{"compound": "Ir(111) with a quarter monolayer of O adsorbed at fcc hollows in a (2×2) pattern", "system": "C atom (bonded to 3 H and N; C-N 1.45 Å; one of 4 alike) of intact adsorbed ZrCp(NMe2)3, adsorbate coverage of 0.98 per nm²", "method": "r2SCAN ΔSCF on r2SCAN+rVV10 geometries", "remark": "its lab check passed, but had no case like this; the hole is probably overscreened in this small cell; a charge-transfer final state, so the main line may lie higher", "C 1s core-level binding energy relative to E_F (calibrated against one experimental peak) [eV]": 285.29}
{"compound": "bare CoSi2(111), ending in a Si-Co-Si trilayer", "system": "C atom (in C4CoO4; bonded to O and Co, and to Co of the surface) of reacted Co2(CO)8 (split into 2 × C4CoO4 (on Co and Si)), coverage 0.91 per nm²", "method": "r2SCAN ΔSCF on r2SCAN+rVV10 geometries", "remark": "its lab check passed, but had no case like this; other products may be lower", "C 1s core-level binding energy relative to E_F (calibrated against one experimental peak) [eV]": 285.73}
{"compound": "α-quartz SiO2(0001) surface at a geminal hydroxyl coverage of 9.7 nm⁻²", "system": "C atom (in C12H33N4Zr; bonded to 3 H and N; one of 4 alike) of reacted Zr(NEtMe)4 (turned into C12H33N4Zr (with H from the slab, on O)), adsorbate coverage of 0.70 per nm²", "method": "r2SCAN ΔSCF on r2SCAN+rVV10 geometries", "remark": "its lab check passed, but had no case like this; other products may be lower", "C 1s binding energy (referenced to the vacuum level of the adsorbate-free surface, calibrated to one measured line) [eV]": 290.68}
{"compound": "Al2O3(0001) (α phase, clean surface)", "system": "C atom (in C4H10Ga; bonded to 2 H, C and Ga, and to Al of the surface) of reacted GaEt3 (split into C4H10Ga (on Al and O) and C2H5 (on Al)), adsorbate coverage of 0.73 per nm²", "method": "HSE06 ΔSCF on r2SCAN+rVV10 geometries", "remark": "its lab check passed, but had no case like this; other products may be lower", "C 1s binding energy (referenced to the vacuum level of the adsorbate-free surface, calibrated to one measured line) [eV]": 289.58}
{"compound": "bare NiSi(010), in the setting Pnma, whose b is the shortest axis", "system": "C atom (in CH3S; bonded to 3 H and S) of reacted MeSH (split into CH3S (on Si) and H (on Si)), coverage 0.89 per nm²", "method": "r2SCAN ΔSCF on r2SCAN+rVV10 geometries", "remark": "its lab check passed, but had no case like this; the thin slab distorts; the surface is metastable, as it has a lower form; other products may be lower", "C 1s core-level binding energy relative to E_F (calibrated against one experimental peak) [eV]": 284.94}
{"compound": "pristine W(110)", "system": "C atom (in C5H5; bonded to H and 2 C, and to W of the surface; C-C 1.47 to 1.49 Å, C-surface W 2.14 Å; one of 2 alike) of the adsorbed product of the step RuCp2 → Ru(C5H5)* + C5H5*, adsorbate coverage of 0.88 per nm²", "method": "r2SCAN ΔSCF on r2SCAN+rVV10 geometries", "remark": "its lab check passed, but had no case like this; the product may have lower forms", "C 1s core-level binding energy relative to E_F (calibrated against one experimental peak) [eV]": 283.63}
{"compound": "uncovered, distorted (100) face of TaN in its cubic phase", "system": "C atom (in C3H9Si; bonded to 3 H and Si; one of 3 alike) of reacted SiHMe3 (split into C3H9Si (on N) and H (on Ta)), adsorbate coverage of 0.65 per nm²", "method": "PBEsol ΔSCF on r2SCAN+rVV10 geometries", "remark": "its lab check passed, but had no case like this; the thin slab distorts; the surface is metastable, as it has a lower form; the slab is probably too thin, so it may be 0.4 eV off; other products may be lower", "C 1s core-level binding energy relative to E_F (calibrated against one experimental peak) [eV]": 284.90}
{"compound": "gaseous (ethyldimethylamine)trihydridoaluminium (AlH3(NEtMe2))", "system": "C atom (bonded to 3 H and N; one of 2 alike), isolated molecule", "method": "RPBE ΔSCF on r2SCAN+rVV10 geometries", "remark": "its lab check passed, but lacked some of these elements", "C 1s binding energy (referenced to the vacuum level, calibrated to one measured line) [eV]": 291.89, "C 1s chemical shift referenced to the carbon atom bonded to 4 H in the free CH4 molecule [eV]": 1.05}
{"compound": "bare Ru(0001)", "system": "C atom (in C10H9Ru; bonded to H, 2 C and Ru; one of 7 alike) of reacted RuCp2 (split into C10H9Ru (on Ru) and H (on Ru)), coverage 0.99 per nm²", "method": "PBEsol ΔSCF on r2SCAN+rVV10 geometries", "remark": "its lab check passed, but had no case like this; other products may be lower", "C 1s core-level binding energy relative to E_F (calibrated against one experimental peak) [eV]": 284.40}
{"compound": "clean RuAl(110) surface", "system": "C atom (in CH3; bonded to 3 H, and to 2 Ru of the surface) of reacted GaMe3 (split into CH3Ga (on Ru), CH3 (on Ru) and CH3 (on Al and Ru)), adsorbate coverage of 1.00 per nm²", "method": "RPBE ΔSCF on r2SCAN+rVV10 geometries", "remark": "its lab check passed, but had no case like this; other products may be lower", "C 1s core-level binding energy relative to E_F (calibrated against one experimental peak) [eV]": 283.96}
{"compound": "pristine Mo(110)", "system": "C atom (bonded to 2 O and C, and to Mo of the surface) of intact adsorbed CF3COOH, adsorbate coverage of 0.89 per nm²", "method": "r2SCAN ΔSCF on r2SCAN+rVV10 geometries", "remark": "its lab check passed, but had no case like this", "C 1s core-level binding energy relative to E_F (calibrated against one experimental peak) [eV]": 286.65}
{"compound": "clean NiAl(110) surface", "system": "C atom (bonded to O and Mo, and to Ni and Al of the surface; one of 2 alike) of intact adsorbed Mo(CO)6, adsorbate coverage of 1.08 per nm²", "method": "PBEsol ΔSCF on r2SCAN+rVV10 geometries", "remark": "its lab check passed, but had no case like this; at best metastable, as a reacted form is lower", "C 1s core-level binding energy relative to E_F (calibrated against one experimental peak) [eV]": 285.59}
{"compound": "bare h-La2O3(0001)", "system": "C atom (in CH3O; bonded to 3 H and O, and to La of the surface) of reacted MeOH (split into CH3O (on La) and H (on La and O)), adsorbate coverage of 0.83 per nm²", "method": "r2SCAN ΔSCF on r2SCAN+rVV10 geometries", "remark": "its lab check passed, but had no case like this; other products may be lower; a little less sure, as it converged slowly", "C 1s binding energy (referenced to the vacuum level of the adsorbate-free surface, calibrated to one measured line) [eV]": 290.78}
{"compound": "silicon (100) surface in the 2×1 reconstruction with one fluorine atom bonded to each dimer atom", "system": "C atom (in C2H6Ga; bonded to 3 H and Ga; one of 2 alike) of reacted GaMe3 (split into C2H6Ga (on Si) and CH3 (on Si)), adsorbate coverage of 0.85 per nm²", "method": "PBEsol ΔSCF on r2SCAN+rVV10 geometries", "remark": "its lab check passed, but had no case like this; other products may be lower", "C 1s binding energy (referenced to the vacuum level of the adsorbate-free surface, calibrated to one measured line) [eV]": 289.37}
{"compound": "pristine Rh(111)", "system": "C atom (bonded to H, 2 C and Zr; one of 5 alike) of intact adsorbed ZrCp(NMe2)3, adsorbate coverage of 1.01 per nm²", "method": "r2SCAN ΔSCF on r2SCAN+rVV10 geometries", "remark": "its lab check passed, but had no case like this; the hole is probably overscreened in this small cell; a charge-transfer final state, so the main line may lie higher", "C 1s core-level binding energy relative to E_F (calibrated against one experimental peak) [eV]": 285.07}
{"compound": "gaseous acetylene (C2H2)", "system": "C atom (bonded to H and C; one of 2 alike), molecule in isolation", "method": "HSE06 ΔSCF on r2SCAN+rVV10 geometries", "C 1s binding energy (referenced to the vacuum level, calibrated to one measured line) [eV]": 291.40, "C 1s chemical shift referenced to the carbon atom bonded to 4 H in the free CH4 molecule [eV]": 0.56}